First-principles data

Ag₆Ga₅Zn(010) surface (C2/m), film thickness 8.7 Å
functional: DFT-HSE06
work function: 4.22 eV

PtTe2 (P-3m1), Ti substituting for Pt, 16.7% Ti
functional: MGGAC
near-Fermi-level density of states (DOS, window half-width ≈ 0.4 eV): 0.288 states/eV per atom
spin polarisation in the vicinity of the Fermi level: 31.74 %
total spin moment per cell: 0.674 Bohr magnetons
largest atomic spin magnetic moment: 0.575 Bohr magnetons

InGaAl2O6 (R-3), neutral Al interstitial, 40-atom cell
functional: PBEsol+D3(BJ)
theoretical largest energy gap near the Fermi level: 2.233 eV
theoretical energy of the lowest unoccupied state relative to the highest occupied state: 0.000 eV

AlFeIrMn (R3m), Co_Fe, substituted fraction x = 1/8
functional: DFT-PBEsol
remark: doubtful
substitutional energy: -0.14 eV